{"compound": "SnAg2BeS4", "space_group": "I-42m, tetragonal", "method": "DFT (PBEsol)", "GH [GPa]": 22.41, "isotropic Young's modulus in the Voigt–Reuss–Hill (VRH) scheme [GPa]": 60.76, "elastic tensor component C11 [GPa]": 82.87, "elastic tensor component C12 [GPa]": 60.68, "elastic tensor component C13 [GPa]": 61.23}
{"compound": "Al3Ag2Ca2", "space_group": "C2/m, monoclinic", "system": "Zn_Ag defect, 1 of 12 replaced", "method": "vdW-DF-cx", "DOS within ~0.4 eV of EF [states/eV per atom]": 0.484}